Calculated properties

Within PET-OMat-S (machine-learned potential), rhombohedral NiAl$_3$ (R$\bar{3}$m) is found to have a volume per atom of 14.5 Å3/atom.
Within DFT (PBEsol), orthorhombic Ba$_3$Al$_2$Si$_2$ (Immm) (biaxial ε$_∥$ = +1.5%, (100) plane) is found to have a mean density of states in a window of roughly ±0.2 eV centred on E$_F$ of 0.518 states/eV per atom, a strain-induced change in total energy of 3.334 meV per atom and a direction-averaged in-plane stress σ$_{ip}$ (positive for tension) of 1.160 GPa.